Hf₀.₅Zr₀.₅O₂:Sc,P (6.25 and 6.25 cat%, respectively) in the monoclinic P21/c phase (stress-free, one quasi-random Hf14Zr14Sc2P2O64 cell) was studied in DFT-PBEsol (remark: not checked against measurements), where its ΔE relative to the polar Pca2_1 phase equals -58.4 meV per formula unit.

tetragonal (P42/nmc) ZrO₂:Tm with Tm at a cation-site fraction of 18.8% and compensating V_O at an O-site fraction of 4.69% (stress-free, one quasi-random Zr26Tm6O61 cell) was studied in r2SCAN+rVV10 (remark: this method missed its lab check; the polar phase is strongly distorted; nearer to cubic than to tetragonal), where its ΔE relative to the polar Pca2_1 phase equals -67.5 meV per formula unit.

calcium- and tungsten-codoped HfO₂, space group Pbcn (No. 60), cation-site fractions 3.12% Ca and 3.12% W (stress-free, one quasi-random Hf30CaWO64 cell) was studied in r2SCAN+rVV10 (remark: not checked against measurements), where its ΔE relative to the polar Pca2_1 phase equals 54.9 meV per formula unit.

non-polar orthorhombic (Pbcn) Hf0.5Zr0.5O2 with Se on 1.56% of the anion sites (stress-free, one quasi-random Hf16Zr16O63Se cell) was studied in r2SCAN+rVV10 (remark: not checked against measurements), where its ΔE relative to the polar Pca2_1 phase equals 60.5 meV per formula unit.

Within r2SCAN+rVV10, the antipolar Pbca phase of ZrO₂ with Sc and V substituted on 9.38% and 9.38% of the cation sites, respectively (stress-free, one quasi-random Zr26Sc3V3O64 cell) (remark: not checked against measurements) is found to have a ΔE relative to the polar Pca2_1 phase of 18.3 meV per formula unit.

Within DFT-PBEsol, antipolar orthorhombic (Pbca) ZrO2 with Ba on 3.12% of the cation sites and Nb on 6.25% of the cation sites (stress-free, one quasi-random Zr29Nb2BaO64 cell) (remark: not checked against measurements) is found to have a ΔE relative to the polar Pca2_1 phase of -12.5 meV per formula unit.

tetragonal P42/nmc HfO₂ co-doped with La on 6.25% of cation sites and H on 3.12% of anion sites (stress-free, one quasi-random Hf30La2O62H2 cell) was studied in r2SCAN+rVV10 (remark: this method missed its lab check; the tetragonal cell is distorted, and is tetragonal only on average), where its ΔE relative to the polar Pca2_1 phase equals 63.9 meV per formula unit.

Within DFT (LDA), non-polar orthorhombic (Pbcn) HfO2 with Si on 3.12% of the cation sites and Sn on 3.12% of the cation sites (stress-free, one quasi-random Hf30SiSnO64 cell) (remark: not checked against measurements) is found to have a ΔE relative to the polar Pca2_1 phase of 83.6 meV per formula unit.

Within DFT (LDA), the antipolar Pbca polymorph of Hf₀.₅Zr₀.₅O₂ containing 6.25% lanthanum in its cation sublattice and 3.12% hydrogen in its anion sublattice (stress-free, one quasi-random Hf15Zr15La2O62H2 cell) (remark: not checked against measurements) is found to have a ΔE relative to the polar Pca2_1 phase of -9.1 meV per formula unit.

orthorhombic antipolar HfO₂ (space group No. 61, Pbca) containing holmium on 6.25% of its cation sites and charge-balancing oxygen vacancies on 1.56% of its O sites (stress-free, one quasi-random Hf30Ho2O63 cell) was studied in DFT-r2SCAN (remark: not checked against measurements), where its ΔE relative to the polar Pca2_1 phase equals -12.6 meV per formula unit.

Within r2SCAN+rVV10, tetragonal (P42/nmc) Hf0.5Zr0.5O2 with Sc on 9.38% of the cation sites and P on 9.38% of the cation sites (stress-free, one quasi-random Hf13Zr13Sc3P3O64 cell) (remark: this method missed its lab check; the tetragonal cell is distorted, and is tetragonal only on average) is found to have a ΔE relative to the polar Pca2_1 phase of -143.1 meV per formula unit.

Within r2SCAN+rVV10, monoclinic (P21/c) Hf0.5Zr0.5O2 with La on 12.5% of the cation sites and Mo on 6.25% of the cation sites (stress-free, one quasi-random Hf13Zr13La4Mo2O64 cell) (remark: not checked against measurements; the monoclinic phase is strongly distorted) is found to have a ΔE relative to the polar Pca2_1 phase of -17.3 meV per formula unit.

dual cation-doped m-Hf₀.₅Zr₀.₅O₂ (P21/c) with La on 3.12% and Gd on 3.12% of cation sites and charge-compensating vacancies on 1.56% of O sites (stress-free, one quasi-random Hf15Zr15LaGdO63 cell) was studied in HSE06 on r2SCAN+rVV10 geometries (remark: not checked against measurements), where its ΔE relative to the polar Pca2_1 phase equals -46.0 meV per formula unit.

Within HSE06 on r2SCAN+rVV10 geometries, magnesium- and molybdenum-codoped HfO₂, space group Pbcn (No. 60), cation-site fractions 6.25% Mg and 6.25% Mo (stress-free, one quasi-random Hf28Mg2Mo2O64 cell) (remark: not checked against measurements) is found to have a ΔE relative to the polar Pca2_1 phase of -28.7 meV per formula unit.

Within DFT-PBEsol, gallium- and vanadium-codoped HfO₂, space group Pbcn (No. 60), cation-site fractions 9.38% Ga and 9.38% V (stress-free, one quasi-random Hf26Ga3V3O64 cell) (remark: not checked against measurements) is found to have a ΔE relative to the polar Pca2_1 phase of 4.9 meV per formula unit.

aluminum- and tungsten-codoped HfO₂, space group Pbcn (No. 60), cation-site fractions 12.5% Al and 6.25% W (stress-free, one quasi-random Hf26Al4W2O64 cell) was studied in DFT-PBEsol (remark: not checked against measurements), where its ΔE relative to the polar Pca2_1 phase equals -22.2 meV per formula unit.